Simulation summary

supported Re5 cluster on low-cristobalite SiO2(101) covered with OSiMe3 at 2.4 groups/nm² and OH at 2.4 groups/nm², most stable structure located, not reacted with the substrate by r²SCAN+rVV10 (remark: this method missed its lab check; an atom lies within the surface; may include a change of the surface itself; rests on an intact structure that is metastable against reacting with the surface) => Eb = [n E_adatom/slab − E_cluster/slab − (n − 1) E_slab]/n 3.45 eV, energy to remove one atom from the cluster as an isolated adatom 4.60 eV
monoclinic gallium oxide, (Li_Ga–Ca_Ga) defect complex, charge 0, spin 1/2, on the Ga site with 4 O at a mean 1.84 Å and the Ga site with 6 O at a mean 2.00 Å, about C1 symmetry, nucleus: Ca with 6 O at 2.15 to 2.44 Å, part of the defect, 2.43 Å from the atom with the most spin by HSE06 hybrid DFT (remark: the isotropic part lacks core polarization) => isotropic hyperfine coupling constant a_iso of ⁴³Ca 0.96 MHz, anisotropic ⁴³Ca hyperfine constant b (A∥ = a + 2b) -0.24 MHz